Calculated properties

r2SCAN+rVV10 gives the reaction O-Al(NMe2)2* + NH3 → O-Al(NH2)(NMe2)* + HNMe2 (co-reactant's ligand exchange; following O-H* + Al(NMe2)3 → O-Al(NMe2)2* + HNMe2; the grafted Al is bonded to one O and one OH of the surface) on α-cristobalite SiO2(101) with 4.9 single silanols per nm² (1.63 nm² cell) (remark: the saddle covers only a later part of the step) a TS imaginary frequency (lower bound) of 232 1/cm.